Computed values

Within BEEF-vdW, TaReSi in P-62m, no. 189 is found to have a density of states N(E) averaged over approximately EF ± 0.2 eV of 0.674 states/eV per atom.

Ti3Co2Ag3 in P-62m was studied in SG4, where its density of states N(E) averaged over approximately EF ± 0.2 eV equals 0.637 states/eV per atom.

Within r²SCAN+rVV10, Y2Ir6B in Fm-3m is found to have a density of states N(E) averaged over approximately EF ± 0.2 eV of 0.422 states/eV per atom.

Within r²SCAN, Rh2CdMg3 in Cmmm, no. 65 is found to have a density of states N(E) averaged over approximately EF ± 0.2 eV of 0.404 states/eV per atom.

Within r²SCAN, Mo2Si3C5 in R3m (-1% uniaxial strain along [0001]) is found to have a density of states N(E) averaged over approximately EF ± 0.2 eV of 0.301 states/eV per atom, an E_strained − E_unstrained of 1.549 meV/atom and a σ (uniaxial, tension positive) of -4.323 GPa.

Within r²SCAN, Au2Te2Se in C2/m is found to have a density of states N(E) averaged over approximately EF ± 0.2 eV of 0.458 states/eV per atom, a Voigt–Reuss–Hill shear modulus of 26.25 GPa, a Hill Young's modulus EH of 71.24 GPa, a Hill-averaged Poisson ratio of 0.357, a longitudinal sound velocity vl (polycrystalline) of 3.406 km/s and a transverse sound velocity vt of the polycrystalline aggregate of 1.606 km/s.

Ti4PtZn in Cmmm, no. 65 (lattice fixed to that of Hf4PtZn) was studied in BLYP, where its density of states N(E) averaged over approximately EF ± 0.2 eV equals 1.016 states/eV per atom.

Lu2AsBi in R-3m (+2.4% biaxial strain in the (0001) plane) was studied in HISS, where its density of states N(E) averaged over approximately EF ± 0.2 eV equals 0.082 states/eV per atom, its E_strained − E_unstrained equals 11.72 meV/atom and its mean biaxial stress (tension positive) equals 3.001 GPa.

Within GGA-PBEsol, YZrZn4 in F-43m, no. 216 (lattice fixed to that of YZrAl4) is found to have a density of states N(E) averaged over approximately EF ± 0.2 eV of 1.255 states/eV per atom.

In2GaAsP2 in Cm, no. 8 was studied in HSE, where its density of states N(E) averaged over approximately EF ± 0.2 eV equals 0.175 states/eV per atom.

Within GGA-PBEsol, Sr2BiSb2 in Immm, no. 71 (lattice fixed to that of Ba2BiSb2) is found to have a density of states N(E) averaged over approximately EF ± 0.2 eV of 0.441 states/eV per atom.

Sr2Zn3Ge in Pmm2, no. 25 was studied in MS-B86bl, where its density of states N(E) averaged over approximately EF ± 0.2 eV equals 0.530 states/eV per atom.

TiTaAlN in P-6m2, no. 187 was studied in HSE, where its density of states N(E) averaged over approximately EF ± 0.2 eV equals 0.321 states/eV per atom.

HfMoS3Te in P3m1, no. 156 was studied in mBEEF, where its density of states N(E) averaged over approximately EF ± 0.2 eV equals 0.323 states/eV per atom.

Within v2-sregTM, Mg2CoSn in P63/mmc, no. 194 (+2% [11-20] uniaxial strain, lateral dimensions fixed) is found to have a density of states N(E) averaged over approximately EF ± 0.2 eV of 0.605 states/eV per atom.

Hf2Ta3Pt in R-3m, no. 166 (lattice fixed to that of Hf2V3Pt) was studied in MS2, where its density of states N(E) averaged over approximately EF ± 0.2 eV equals 0.590 states/eV per atom.